DFT results

When the (001) ZrIr2 surface in #141 (slab thickness = 18.5 Å) is calculated with MGGAC, the electron work function is 4.69 eV.
When the (111) ZrCd3 surface in #221 (slab thickness = 10.0 Å) is calculated with TM, the electron work function is 3.97 eV.
We ran r²SCAN+SOC on the (010) Ta2Rh3 surface in #43 (slab thickness = 13.1 Å) and found that its electron work function is 4.48 eV.
We ran DFT (r2SCAN) on the (010) VMoAs4 surface in #8 (slab thickness = 4.9 Å) and found that its electron work function is 4.55 eV.